| compound | space group | system | method | remark | result |
|---|---|---|---|---|---|
| the reaction Ni(CH2CHCH2)(Cp)* → Ni(CH2CHCH2)* + (Cp)* on Ni/Si-terminated NiSi(010) (axes b < a < c) | - | - | harmonic transition-state theory on r2SCAN+rVV10//rev-vdW-DF2 | the same calculation in rev-vdW-DF2 missed its lab check on barriers | log10(kf/s⁻¹) at 200 °C 10.1; log10(kf/s⁻¹) at 300 °C 10.6; log10(kf/s⁻¹) at 400 °C 10.9; log10 of the reverse reaction rate per site in s⁻¹ at unit coverages and 300 °C -5.9 |
| reaction Ni(CH2CHCH2)(Cp)* → Ni(CH2CCH2)(Cp)* + H* on Si-terminated NiSi2(111) precovered with 2.6 N(CH3)2 per nm² | - | slab area 1.15 × 10⁻¹⁴ cm² per cell | rev-vdW-DF2 | this method missed its lab check on clean surfaces' barriers; the clean surface's value is doubtful; it binds differently on the clean surface | transition-state destabilization relative to the clean surface, both energies referenced to the gas (positive = less stable) 1.12 eV |
| Ti diffusion along the Σ7 (0001) twist grain boundary in hcp Ru | - | - | r2SCAN | this method missed its lab check | activation energy Q for diffusion parallel to [3-1-20], incl. any defect formation 3.36 eV; activation energy Q for diffusion parallel to [-15-40], incl. any defect formation 3.36 eV; activation energy in the easiest direction minus the bulk value -1.70 eV; Qgb,min − Q_bulk + E_seg -2.07 eV |
| α-cristobalite SiO2(101) with 4.9 NH2 per nm² | - | etch step (*O)2Si(OH)2 + H2O(g) + H2O(g) → (*O)Si(OH)3 + *OH + H2O(g) (H2O breaking the Si-O back bond, with a second H2O as the proton's relay; once the site has reacted with 1 H2O), 1.63 nm² cell | RPBE//r2SCAN+rVV10 | r2SCAN+rVV10 missed its lab check on barriers; a better way to the gas may need less; a higher saddle may lie on the way; a lower path may exist; the surface is metastable, as it has a lower form | overall energy barrier (largest increase from any state to a subsequent one, including desorption) 1.34 eV |
| In-Zn-O in the amorphous phase (In:Zn at. ratio 5:1) | - | O atom (bonded to 3 In at 2.09 to 2.11 Å), quenched sample no. 6, free of defects | HSE06 on r2SCAN geometries | such values missed their lab check; a learned potential made the glass | ¹⁷O quadrupole coupling C_Q (eQV_zz/h) 4.09 MHz |
| van der Waals heterobilayer of MgBr2 on SnSe2, antiparallel, AbC CbA stacked | - | anion positions in capital letters, lowest plane first, strained to remove the lattice mismatch | LDA | not checked against measurements | relative energy ΔE (reference: AbC AcB stacking) 51.76 meV per unit cell; perpendicular distance between facing atomic planes of neighbouring layers 3.765 Å; electrostatic potential jump from the vacuum below to the vacuum above 63.5 mV |
| amorphous Ga-Zn oxide (Ga:Zn = 2:1) | - | Ga atom (neighbours O at 1.87, 1.89 and 1.93 Å; nearest metal Ga at 2.98 Å; 3.31 Å from the defect) with the most spin in its sphere at an O vacancy holding one H (charge 0; as H on metal; the missing O was bonded to 2 Ga and 1 Zn; nearest metals Ga at 1.8 Å, Ga at 1.9 Å, Zn at 3.3 Å, Ga at 3.3 Å and Ga at 3.3 Å) | LAK on r2SCAN geometries | not checked against measurements; a learned potential made the glass; the structure isn't a minimum in HSE06; it may ionize in a larger cell; the isotropic part lacks core polarization; this form is never the stable one in HSE06 | ⁶⁹Ga isotropic hyperfine coupling constant 3301 MHz; smallest-magnitude principal value of the ⁶⁹Ga hyperfine tensor 3234 MHz; intermediate-magnitude principal value of the ⁶⁹Ga hyperfine tensor 3234 MHz; largest-magnitude principal value of the ⁶⁹Ga hyperfine tensor 3437 MHz |
| amorphous InGaZnO4 with 6.9 OH per nm² | - | C atom (in C6H14O2Ti; bonded to 3 H and C; one of 4 alike) of the adsorbed product of the step O-H* + O-Ti(OiPr)3* → (O)2Ti(OiPr)2* + iPrOH (earlier: Ti(OiPr)4 binds at O-H and loses OiPr as iPrOH), coverage 0.86 per nm² | HSE06 ΔSCF on r2SCAN+rVV10 geometries | not checked against measurements; one small patch, and a learned potential made the glass; the surface is metastable, as it has a lower form; the product may have lower forms | core-level C 1s binding-energy shift (relative to C bonded to 3 H and C in gaseous Ti(OiPr)4) -0.37 eV |
| corundum (Al2O3) | - | Hf_Al–V_O pair, charge 0, spin 1/2, about C1 symmetry, nucleus: O with 4 Al at 1.84 to 1.98 Å, 3.15 Å from the atom with the most spin | HSE06 | - | integrated p spin density inside the atomic PAW sphere 0.015 electrons |
| niobium boride (NbB2) | P6/mmm, #191 | La diffusion via vacancies, replacing niobium, with a niobium-site vacancy as its partner | PBEsol on r2SCAN geometries | not checked against measurements | vacancy–solute binding energy, positive for attraction 0.02 eV |
| monoclinic HfO2 | P21/c, #14 | F_O–In_Hf pair, charge -1, spin 1/2, on the O site with 3 Hf at a mean 2.08 Å, about C1 symmetry, nucleus: O with 2 Hf at 2.01 to 2.02 Å and 1 In at 2.29 Å, 2.29 Å from the atom with the most spin | r2SCAN on HSE06 geometries | this charge is never the stable one | ¹⁷O quadrupolar coupling constant CQ 0.84 MHz; spin-up minus spin-down electron count in the atom's Voronoi cell 0.038 electrons |
| In-Zn-O in the amorphous phase (In:Zn at. ratio 1:1) | - | O atom (bonded to 1 In and 3 Zn; 3.35 Å from the defect) at an O vacancy (charge 0; the missing O was bonded to 1 In and 2 Zn; nearest metals Zn at 1.7 Å, In at 1.8 Å, Zn at 2.3 Å, Zn at 3.4 Å and Zn at 3.5 Å) | r2SCAN | such values missed their lab check; a learned potential made the glass; the structure isn't a minimum in HSE06 | ¹⁷O quadrupole coupling C_Q (eQV_zz/h) -1.55 MHz; ηQ 0.52 |
| amorphous phase of In-Ga-Zn-O with 3:2:1 cation stoichiometry | - | O atom (bonded to 3 In and 1 Zn at 2.11 to 2.37 Å), quenched sample no. 4, free of defects | HSE06 on r2SCAN geometries | such values missed their lab check; a learned potential made the glass | ¹⁷O quadrupole coupling C_Q (eQV_zz/h) 5.56 MHz |
| solution-phase equilibrium [Hg(C2H5NO2)(OH)(H2O)]⁺ ⇄ [Hg(C2H4NO2)(OH)] + H⁺ + H2O (solvent: water) | - | ligand, in any protonation state: glycinate | PBE0-D3(BJ)/SMD//B3LYP-D4 with 12 explicit outer waters | the same calculation in ωB97M-V/SMD missed its lab check; the method's mean absolute error on like measurements is 2.2 log units | negative base-10 logarithm of the acid dissociation constant at 25 °C 1.2 |
| quartz-type GeO2 | - | Hf_Ge center, charge +1, spin 1/2, about C1 symmetry, nucleus: Ge with 4 O at 1.72 to 1.74 Å, 4.33 Å from the atom with the most spin | r2SCAN on HSE06 geometries | the isotropic part lacks core polarization | isotropic hyperfine coupling A_iso of the ⁷³Ge nucleus 2.67 MHz; anisotropic ⁷³Ge hyperfine coupling constant b (A∥ = a + 2b) -0.04 MHz |
| gas-phase oxidative addition Ru(acac)2(CO) + HI → RuH(acac)2I(CO) | - | acac: acetylacetonate | PW6B95-D3(BJ)//ωB97X-D3(BJ) | the same calculation in ωB97M-V missed its lab check on activation energies | H(TS) − ΣH(isolated starting reactants) at 298 K for step 1 of 2 on the singlet path -24.2 kJ mol⁻¹ |
| monoclinic HfO2(010) between TiN(001) electrodes with 7.5 more O per nm² | - | O atom (bonded to 2 Ti at 1.92 to 1.94 Å and 1 Hf at 2.10 Å; bonded to the added Ti; 2.0 Å into the monoclinic HfO2(010) from the electrode's outer plane) at Ti on Hf's site (2.9 Å into the monoclinic HfO2(010) from the electrode's outer plane) in a stack | LAK ΔSCF on r2SCAN geometries | atoms' shifts narrowly missed their lab check; one small model of the interface; the shift's zero is unsure by a few tenths of an eV | O 1s core-level shift relative to the mean binding energy 3 to 5.5 Å from the metal in defect-free monoclinic HfO2(010) -0.68 eV |
| Si | - | Te_Si–F_i pair, charge 0, spin 1/2, about C3v symmetry, nucleus: Te with 4 Si at 2.61 to 2.90 Å, part of the defect, 2.61 Å from the atom with the most spin | DD-PBE0 on HSE06 geometries | the cell is far too small for this state; sensitive to the k-mesh | spin-up minus spin-down electron count in the atom's Voronoi cell 0.033 electrons |
| bare, unpassivated (10-10) AlN | - | C atom (in C4H10Ga; bonded to 3 H and C; one of 2 alike) of reacted GaEt3 (split into C4H10Ga (on Al and N) and C2H5 (on Al)), at a coverage of 1.08/nm² | HSE06 ΔSCF on r2SCAN+rVV10 geometries | not checked against measurements; other products may be lower | C 1s core-level shift with respect to C bound to 3 H and one C in gas-phase triethylgallium 0.05 eV |
| rutile SnO2 | P42/mnm, #136 | Ca_Sn center, charge -1, spin 1/2, about Cs symmetry, nucleus: Sn with 6 O at 2.06 to 2.08 Å, 3.58 Å from the atom with the most spin | HSE06 | the isotropic part lacks core polarization | principal ¹¹⁹Sn hyperfine coupling constant of smallest magnitude 11.0 MHz; ¹¹⁹Sn HFC tensor principal value (second largest in magnitude) 12.2 MHz; largest-magnitude ¹¹⁹Sn A-tensor principal component 12.6 MHz |
| hexagonal La2O3 | P-3m1, #164 | Hf_La–Zr_La pair, minimum-energy configuration at every charge state | HSE06 | not checked against measurements | (+2/0) thermodynamic transition level above the valence band edge 4.54 eV; pressure coefficient of the (+2/0) transition level relative to the valence band maximum 14 meV/GPa; ∂(E_CBM − ε(+2/0))/∂P -9 meV/GPa |
| N replacing O, plus added H, near the interface of an amorphous HfO2 layer on amorphous InGaZn4O7 | - | distance from interface 1 into the amorphous InGaZn4O7: 2.7 Å | HSE06 | one site in one model; the glass itself may hold the carrier; the passivant doesn't stay bonded at the defect; includes a wider rearrangement of the stack; an unsure charge correction; its depth differs with its charge; this method missed its lab check | ε(+6/+5) − E_VBM, a-InGaZn4O7 0.54 eV; ε(+5/0) − E_VBM, a-InGaZn4O7 2.13 eV |
| baddeleyite (ZrO2) | - | C_O–Hf_Zr pair, charge +3, spin 1/2, on the O site with 3 Zr at a mean 2.09 Å, about C1 symmetry, nucleus: Zr with 6 O at 2.06 to 2.21 Å and 1 C at 2.33 Å, 2.33 Å from the atom with the most spin | HSE06 | the isotropic part is numerically unsure by about 3 MHz; the isotropic part lacks core polarization | a_iso(⁹¹Zr) -2.12 MHz |
| elementary step CF2C(O)O* + * → CF2* + CO2* on Rh(100) | - | - | harmonic transition-state theory on optB88-vdW//rev-vdW-DF2 | the same calculation in rev-vdW-DF2 missed its lab check on barriers | log10(kf/s⁻¹) at 200 °C 4.2; log10(kf/s⁻¹) at 300 °C 5.9; log10(kf/s⁻¹) at 400 °C 7.0; log10 of the reverse reaction rate per site in s⁻¹ at unit coverages and 300 °C 2.1 |
| hafnium zirconium oxide (HfZrO4) | Pc, #7 | N_O–Sc_Hf pair, polar orthorhombic phase, Hf and Zr in alternate (001) planes, charge 0, at a 3-fold site of O, C1 symmetry, local vibrational mode: the only one, mainly a stretch of O-N | r2SCAN | its lab check passed, but had no case like this; may lie within the host's longitudinal optical band | harmonic wavenumber 800 cm^-1 |
| SrF2(111) | - | reaction Sr(NH3)* + 2 F* → Sr vacancy + SrF2(NH3)(g) at a top Sr atom (originally bonded to 7 F), 1.29 nm² cell | ωB97M-V//r2SCAN+rVV10 | not checked against measurements | E_des(etch product) 6.56 eV |
| PdCl2(s) | Pnnm | etch reaction PdCl2(s) + 2 PMe3(g) → PdCl2(PMe3)2(g) | HSE06-D3(BJ)//r2SCAN+rVV10 | only r2SCAN+rVV10 has a lab check's verdict | energy change of the overall reaction per etched atom -2.10 eV |
| pristine (10-10) face of GaN | - | ordered monolayer of the carboxylic acid C12H25NO2 (R-COOH → RCOO* + H*, R = 11-aminoundecyl, H* on a surface anion), packing density 4.06 molecules/nm², 2 per supercell | rev-vdW-DF2 | this kind of calculation missed its lab check; such changes were mostly too negative | Φ_coated − Φ_uncoated (step in E_vac at zero band bending) -0.85 eV |
| an O vacancy near the interface of amorphous Al2O3 on bixbyite In2O3(001) | - | 5.1 Å into the amorphous Al2O3 from interface 2, at a site bonded to 3 Al, Fermi level at the VBM of bixbyite In2O3, against O2 molecules | r2SCAN | one site in one model; not checked against measurements | defect formation energy in charge state +1 4.08 eV; defect formation energy in charge state 0 7.06 eV |
| ZrO2 in the tetragonal P42/nmc structure with Ho replacing 18.8% of the cations, charge-balanced by vacancies on 4.69% of the O sites | - | unstressed, disorder represented by a single Zr26Ho6O61 quasirandom cell | LDA | the same calculation in r2SCAN+rVV10 missed its lab check; the tetragonal cell is distorted, and is tetragonal only on average; nearer to cubic than to tetragonal | ⟨ε^S⟩, static relative permittivity 30.9; lowest principal static κ at fixed strain 28.6; intermediate principal clamped static permittivity ε^S 30.0; highest principal static relative permittivity at constant strain 34.1 |
| rutile TiO2 | P42/mnm, #136 | Al_Ti–F_O pair, charge +1, spin 1/2, about C1 symmetry, nucleus: O with 2 Ti at 1.87 to 2.03 Å and 1 Al at 1.93 Å, 2.66 Å from the atom with the most spin | DD-PBE0 on HSE06 geometries | - | isotropic hyperfine interaction with the oxygen-17 nucleus -5.17 MHz; ¹⁷O anisotropic hfi parameter (A∥ − a)/2 -6.44 MHz; ¹⁷O quadrupolar coupling constant CQ -1.90 MHz; spin-up minus spin-down electron count in the atom's Voronoi cell 0.037 electrons |
| Si dangling bond (backed by three C) with added NH2 near the interface of SiO2 on the polar faces of 4H-SiC (model 3) | - | at a depth of 0.7 Å in 4H-SiC, measured from interface 1 between its Si face (0001) and SiO2 | r2SCAN | one site in one model; the site was built around H, so may be tight; a lower structure may be missing; its depth differs with its charge; not checked against measurements | passivation reaction energy (negative if exothermic) exchanging atoms with N2 molecules and H2 molecules (Fermi level at mid-gap of 4H-SiC) -3.00 eV; ΔE_pass for NH3 → 1/2 H2 passivation (exothermic < 0), EF at midgap of 4H-SiC -2.01 eV |